{"compound": "third intermediate in the aqueous cleavage of the Si-O bond of SiF3-OB(OH)2 (a cluster model of borosilicate glass) by HF2⁻", "system": "3 further explicit waters, etchant at 1 mol/L, associative path; at this point: adduct", "method": "B3LYP-D4/C-PCM", "length of the Si–O bond to the leaving group [Å]": 1.976}
{"compound": "the first intermediate in the aqueous cleavage of the Si-O bond of Si(NHSiH3)(OSiH3)(OH)-OSiH3 (a cluster model of silicon oxynitride) by water", "system": "3 further explicit waters, in pure water, associative path; at this point: adduct", "method": "B3LYP-D4/C-PCM", "length of the Si–O bond to the leaving group [Å]": 1.661}